crystal, symmetry, system, functional, remark, result
tetragonal lanthanum arsenate, #141, in the InAsO4 lattice, r2SCAN+D4, -, "relative permittivity εr (electronic contribution, averaged over directions) 3.563; long-wavelength index of refraction (isotropic average) 1.888; ne − no 0.038"
monoclinic strontium hafnium platinum oxide Sr2HfPtO6, #12, -1.5% biaxial strain parallel to (001), r2SCAN+D3(BJ)-ATM, -, "relative permittivity εr (electronic contribution, averaged over directions) 5.109; long-wavelength index of refraction (isotropic average) 2.260"
tetragonal Be2P4SiSn, #82, "+3% equibiaxial strain in (001), other strain components zero", GGA-PBEsol, doubtful, "relative permittivity εr (electronic contribution, averaged over directions) 10.66; long-wavelength index of refraction (isotropic average) 3.265"
triclinic As5Ba3N8O6P, #1, -, GGA-PBEsol, doubtful: the cell isn't fully relaxed, "relative permittivity εr (electronic contribution, averaged over directions) 4.298; long-wavelength index of refraction (isotropic average) 2.073"
trigonal sodium indium selenide NaInSe2, #164, -1% biaxial strain parallel to (0001), GGA-PBEsol, doubtful, "relative permittivity εr (electronic contribution, averaged over directions) 7.673; long-wavelength index of refraction (isotropic average) 2.770"
tetragonal francium cesium scandium fluoride FrCs2ScF6, #87, -, EV93, -, "relative permittivity εr (electronic contribution, averaged over directions) 2.283; long-wavelength index of refraction (isotropic average) 1.511; ne − no 0.015"
rhombohedral potassium rubidium magnesium arsenide K3RbMgAs2, #160, -, r²SCAN, doubtful, "relative permittivity εr (electronic contribution, averaged over directions) 4.977; long-wavelength index of refraction (isotropic average) 2.231"
Ca4MgTe4S, Immm, -, GGA-PBEsol, -, "relative permittivity εr (electronic contribution, averaged over directions) 6.819; long-wavelength index of refraction (isotropic average) 2.611"
tetragonal copper zinc aluminum sulfide CuZn2AlS4, #121, -, GGA-PBEsol, -, "relative permittivity εr (electronic contribution, averaged over directions) 6.517; long-wavelength index of refraction (isotropic average) 2.553; ne − no -0.007"
cubic cesium sodium aluminum fluoride Cs2NaAlF6, #225, -, r2SCAN+D3(BJ), -, "relative permittivity εr (electronic contribution, averaged over directions) 2.226; long-wavelength index of refraction (isotropic average) 1.492; ne − no 0.000"
rhombohedral zinc titanium tin oxide Zn2TiSnO6, #146, -, AM05, -, "relative permittivity εr (electronic contribution, averaged over directions) 5.314; long-wavelength index of refraction (isotropic average) 2.305; ne − no -0.181"
Mg2Zn2STe3, Pmm2, -, r²SCAN, -, "relative permittivity εr (electronic contribution, averaged over directions) 5.971; long-wavelength index of refraction (isotropic average) 2.444"